First-principles data

Within r2SCAN on HSE06 geometries, $\mathrm{Ti_{Hf}}$ in polar orthorhombic HfO$_2$ in Pca2$_1$ (charge -1, spin 1/2, about C1 symmetry, nucleus: O with 2 Hf at 2.01 to 2.10 Å and 1 Ti at 2.11 Å, 2.11 Å from the atom with the most spin) (remark: the electron may be partly the host's own) is found to have a ¹⁷O quadrupole coupling constant of 1.68 MHz and a Voronoi spin population of the atom of 0.011 electrons. Within r2SCAN+rVV10, one H2 molecule in amorphous In$_2$O$_3$ network (at one cell's bottleneck, in a ring of 4 In and 4 O atoms, centred 1.81 Å from the nearest atom of the undisturbed glass, closest contact H to O 1.89 Å, at the transition state) (remark: a learned potential made the glass; bonds of the glass change; for the intact gas, which may also react with the glass) is found to have a highest harmonic frequency of the guest (host atoms fixed) of 4080 1/cm, a harmonic vibrational frequency of the guest's 2nd highest mode with the glass atoms frozen of 1000 1/cm, a 3rd highest harmonic frequency of the guest (host atoms fixed) of 870 1/cm, a 4th highest harmonic frequency of the guest (host atoms fixed) of 750 1/cm and a 5th highest harmonic frequency of the guest (host atoms fixed) of 520 1/cm. Within DD-PBE0 on HSE06 geometries, Ta on Zr's site next to Y on Zr's site in monoclinic ZrO2 in P21/c (charge +1, spin 1/2, about C1 symmetry, nucleus: Ta with 7 O at 1.91 to 2.23 Å, part of the defect, 3.71 Å from the atom with the most spin) (remark: transition-metal guests' couplings missed their lab check; the PAW potential made test molecules' isotropic parts too large; the isotropic part lacks core polarization) is found to have a Fermi contact term of the ¹⁸¹Ta hyperfine coupling of -3.06 MHz. Within HSE06 hybrid DFT, interstitial C near the interface of amorphous HfO2 on amorphous InGaZn4O7 (0.4 Å into the amorphous HfO2 from interface 2, bonded to 3 O at charge +4, bonded to 2 O + 1 Zn at charge +2) (remark: one site in one model; one charge is only metastable; not converged with the cell's size; its depth differs with its charge; this method missed its lab check; includes rebonding) is found to have a vertical charge transition level above the VBM of amorphous InGaZn$_4$O$_7$ (charge +3 → +4) of 1.13 eV, a Franck-Condon shift in the final state of the +3 → +4 charge transition of 3.06 eV and a ΔQ between the relaxed geometries of charge states +4 and +3 of 19.6 amu^½ Å. The reaction Ga* + 3 F* + DME(g) → Ga vacancy + GaF3(DME)(g) (DME = 1,2-dimethoxyethane) at a top Ga atom (originally bonded to 5 F) on GaF$_3$(01$\bar{1}$2) surface at its five-coordinated site (simulation cell with a 2.01 nm² cross-section parallel to the surface) was studied in r2SCAN+rVV10 (remark: not checked against measurements), where its ΔE$_{rxn}$ per atom removed (overall reaction) equals 3.16 eV. Within r2SCAN meta-GGA, the Mo_Ru-C_i pair in Ru in P6$_3$/mmc (supercell of 96 sites, pair distance 3.60 Å, 2 shared host neighbours, C with 6 neighbouring Ru) (remark: not checked against measurements) is found to have an E$_{bind}$ (> 0 attractive, < 0 repulsive) of 0.043 eV. Within HSE06 hybrid DFT, interstitial Nb inside the layer in free-standing monolayer 2H-WS2 (remark: the same atoms are lower as another defect; such sites, shapes and spins missed their lab check) is found to have a net spin magnetic moment (q = -1) of 0.0 μ_B, a d$_{min}$(Nb–W) in charge state -1 of 2.28 Å and a Nb Bader charge, charge state -1 of 1.31 e. Within HSE06 hybrid DFT, interstitial O near the Al$_2$O$_3$/GaN(0001) interface (0.1 Å into the amorphous Al2O3 from interface 2, the N face, (000-1), of GaN against Al2O3, bonded to 3 Al at charge 0, bonded to 3 Al at charge -2) (remark: one site in one model; a metastable level; includes a wider rearrangement of the stack; the defect moves or rebonds away from this site; not converged with the cell's size; its depth differs with its charge; this method missed its lab check) is found to have a thermodynamic charge-state transition energy (-1/-2) measured from the valence band top of amorphous Al$_2$O$_3$ of 2.37 eV and a trap level (-1/-2) below E$_C$ of a-Al$_2$O$_3$ of 3.07 eV. Within r2SCAN molecular dynamics, one impact of a neutral 50 eV Ar atom on free-standing single-layer hexagonal BN (incident at 75° from the normal, on a line that passes 1.94 Å from N at the top and 1.56 Å from B at the top, slab at 0 K, depths below the host's highest atom, negative above it) (remark: one trajectory, not a mean) is found to have a distance between the projectile and the closest atom at time 0.8 fs of 3.56 Å, a distance between the projectile and the closest atom at time 5 fs of 3.38 Å, a distance between the projectile and the closest atom at time 9.2 fs of 3.19 Å, a distance between the projectile and the closest atom at time 13.4 fs of 3.10 Å, a distance between the projectile and the closest atom at time 17.6 fs of 2.84 Å and a distance between the projectile and the closest atom at time 21.8 fs of 2.73 Å. the WO$_2$Cl$_2$* → WOCl$_2$* + O* step on Si-terminated t-WSi$_2$(112) at a N(CH$_3$)$_2$ precoverage of 4.0 nm⁻² (1.24 nm² of surface per periodic cell) was studied in harmonic transition-state theory on r2SCAN+rVV10//rev-vdW-DF2 (remark: the same calculation in rev-vdW-DF2 missed its lab check on clean surfaces' barriers; the surface itself rearranges; the layer rearranges into a higher form than its reference, and a lower one may exist; may be too fast, as any rise to the separated fragments isn't counted), where its log₁₀ of the forward rate constant k$_f$ (s⁻¹) at 200 °C equals 1.8, its log₁₀ of the forward rate constant k$_f$ (s⁻¹) at 300 °C equals 3.7 and its log₁₀ of the forward rate constant k$_f$ (s⁻¹) at 400 °C equals 5.1. Within ωB97M-V/C-PCM//B3LYP-D4, the W-O bond-breaking step in wet etching of WO$_3$ (modeled by the WO$_2$(OH)-OWO$_2$OH cluster) by liquid water (1 additional explicit water molecule(s), neat water, hydrolysis pathway) (remark: this method missed its lab check; the metal has fewer neighbors than in many solids, so may react far more easily than its film; the metal may hold too few waters; ωB97M-V's barriers on metals are below measured ones; forms with a further bridge, which can be much lower, were left out) is found to have a Gibbs free energy barrier at 25 °C (largest rise from the reactants or any preceding minimum) of 42.9 kJ/mol and a log10(k$_{Eyring}$/s⁻¹) per bond at 25 °C in pure water of 5.3. NiSi(s) growth from the gas-phase reactants Ni(CO)$_4$ + 2 SiH$_3$Cl with SiH$_2$Cl$_2$, 4 CO and 2 H$_2$ as gaseous by-products was studied in rev-vdW-DF2 (remark: this method missed its lab check, putting depositions too far uphill), where its reaction energy without zero-point or thermal corrections equals 1.56 eV, its reaction Gibbs energy at 200 °C with all gaseous species at partial pressures of 1 bar equals -1.07 eV, its reaction Gibbs energy at 300 °C with all gaseous species at partial pressures of 1 bar equals -1.57 eV and its reaction Gibbs energy at 400 °C with all gaseous species at partial pressures of 1 bar equals -2.06 eV.